Computed values

- Ni2GeSi (space group Pmc21): DFT-PBE energy of formation -0.38 eV per atom
- AlIn3O6 (space group R3): SevenNet-l3i5 (machine-learned potential) energy of formation -1.88 eV per atom
- Ga4Al3InO12 (space group R3): DFT-r2SCAN (remark: doubtful: it includes the strain energy of another functional's geometry) energy of formation -2.50 eV per atom
- Mg2AsI (space group P3m1): PET-OMat-S (machine-learned potential) energy of formation -0.77 eV per atom
- Pd4Ag5Sn3 (space group P3m1): MACE-MPA-0 (machine-learned potential) energy of formation -0.22 eV per atom
- Al4As3P (space group P-43m): PET-OMat-S (machine-learned potential) energy of formation -0.51 eV per atom
- Cd6SeSTe4 (space group Cm): LAK (remark: doubtful: it includes the strain energy of another functional's geometry) energy of formation -0.67 eV per atom
- TiFeB2 (space group Pmn21): DFT-r2SCAN (remark: not the ground state; doubtful: it includes the strain energy of another functional's geometry) energy of formation -0.59 eV per atom
- MgZnV2F10 (space group C2): DFT (LDA) (remark: doubtful: it includes the strain energy of another functional's geometry) energy of formation -3.05 eV per atom
- Hf2P3I3 (space group Pm): DFT-PBE (remark: doubtful: it includes the strain energy of another functional's geometry) energy of formation -0.44 eV per atom
- ScIn3O6 (space group Pc): DFT-PBE energy of formation -2.01 eV per atom
- CsCNO (space group Pnma): SCAN (remark: doubtful: it includes the strain energy of another functional's geometry) energy of formation -1.10 eV per atom
- scandium aluminate (ScAlO3) (space group R3c): DFT-PBE energy of formation -3.20 eV per atom
- CsKMg2F6 (space group Fm-3m): DFT-PBEsol energy of formation -3.26 eV per atom
- Y2AsPO8 (space group I-4m2): MACE-MPA-0+D3(BJ) (machine-learned potential) energy of formation -2.93 eV per atom
- Ni2RuAl3 (space group P-3m1): DFT-PBE energy of formation -0.66 eV per atom
- Pt2Al3Ga (space group Pn-3m): DFT-r2SCAN energy of formation -0.89 eV per atom
- tetragonal iron telluride: optB88-vdW (remark: doubtful: it includes the strain energy of another functional's geometry) energy of formation 0.11 eV per atom
- niobium disulfide (NbS2) (space group P63/mmc), 2D sheet, thickness 1 layer: DFT (LDA) (remark: doubtful: it includes the strain energy of another functional's geometry) energy of formation -1.17 eV per atom
- HfZrMn4 (space group P63mc): SevenNet-0 (machine-learned potential) energy of formation -0.24 eV per atom
- Ta6AsP5 (space group P-62m): DFT-PBEsol energy of formation -0.86 eV per atom
- diphosphorus trisulfide (P2S3) (space group P-1): PET-MAD-S 1.6+D3(BJ) (machine-learned potential) energy of formation -0.25 eV per atom [expt.: P2S3 (phase not stated): formation enthalpy = -19.2 kcal/mol (298 K)]
- YTaMo4 (space group F-43m): DFT-PBEsol energy of formation 0.09 eV per atom
- CdBi2O6 (space group Pmn21): MACE-MPA-0 (machine-learned potential) energy of formation -0.96 eV per atom
- Sr4SeS3 (space group Pm-3m): PET-OMat-S+D3(BJ) (machine-learned potential) energy of formation -2.26 eV per atom
- Si3CGe2 (space group P3m1): DFT-PBE (remark: doubtful: it includes the strain energy of another functional's geometry) energy of formation 0.36 eV per atom
- magnesium metagermanate ilmenite: DFT-PBE energy of formation -2.13 eV per atom [expt.: MgGeO3 (phase not stated): formation enthalpy = -1208.3 kJ/mol, or -2.5046 eV/atom (298 K)]
- Bi4S3Se3 (space group C2/m): SevenNet-0+D3(BJ) (machine-learned potential) energy of formation -0.44 eV per atom
- lanthanum titanium trioxide (LaTiO3) (space group I4/mcm): DFT-PBE energy of formation -3.19 eV per atom
- TaNbN (space group P31m): DFT-PBEsol energy of formation -1.09 eV per atom
- KLaZrTiO6 (space group I-4): AM05 energy of formation -3.26 eV per atom
- potassium tellurite (K2TeO3) (space group P-3): DFT (LDA) (remark: doubtful: it includes the strain energy of another functional's geometry) energy of formation -1.76 eV per atom